First-principles data

formula & case & theory & shortest Ru–ammine bond distance [angstrom] & r$_{max}$(Ru–NH3) [angstrom] & shortest Ru–OH2 bond length [angstrom] & maximum Ru–O(water) bond length [angstrom] \\
\hline
[Ru(NH$_{3}$)$_{5}$(H$_{2}$O)$_{2}$]⁴⁺(aq) & capped trigonal prismatic, singlet & B3LYP-D4/C-PCM with no outer waters & 2.088 & 2.135 & 2.076 & 2.141 \\